First-principles data

Crystal; System; Theory; Remark; In 1s binding energy shift without final-state effects, relative to the In average in the defect-free film [eV]
reduced-density amorphous InGaZnO4 (ρ = 4.75 g cm⁻³); "In atom (neighbours O at 2.07, 2.16, 2.20, 2.27, 2.27 and 2.31 Å; nearest metal Ga at 2.99 Å), quenched structure 5, no defects"; DFT (r2SCAN); "not checked against measurements; a learned potential made the glass"; -0.11